DFT results

When AgBiSiSe4 (C2) (I-4 order) is calculated with DFT (r2SCAN) (remark: doubtful: the cells may differ in a second way, such as a distortion that only some of them made, so their differences needn't come from the stated change), the calculated band gap is 1.15 eV.
We ran hybrid DFT (HSE06) on IrNiRaSe6 (P-6m2) and found that its calculated band gap is 0.00 eV.
When Pb2S3Sn (Amm2) (-1.5% [001] uniaxial strain) is calculated with hybrid DFT (HSE06), the calculated band gap is 1.24 eV.
We ran DFT-PBEsol on Al3Co3Cu (R3m) (+1.5% [0001] uniaxial strain) (remark: doubtful) and found that its calculated band gap is 0.00 eV.
When AgIn5La (P4/mmm) is calculated with DFT (r2SCAN), the calculated band gap is 0.00 eV.
We ran DFT-PBEsol on Zn2B2SiO7 (P-421m) and found that its calculated band gap is 3.43 eV.
When Cu2CdGeTe4 (Ama2) (on the lattice of Cu2CdSiTe4) is calculated with DFT-PBEsol, the calculated band gap is 0.00 eV.
We ran mTASK on C2H6Zn (P21/c) (at 2 GPa) and found that its calculated band gap is 6.27 eV.
When F6K2Tc (P-3m1) (same cell size and shape as Ag2TcF6) is calculated with r²SCAN-L, the calculated band gap is 0.00 eV.
We ran hybrid DFT (HSE06) on AlGaIn3N5 (R3m) and found that its calculated band gap is 1.16 eV.
We ran PBEsol+DMFT on MoN2Sc (R-3m) and found that its calculated band gap is 0.00 eV.
When CdZn2STe2 (C222) (+2% biaxial strain in the (001) plane, other dimensions held) is calculated with HSE12, the calculated band gap is 0.87 eV.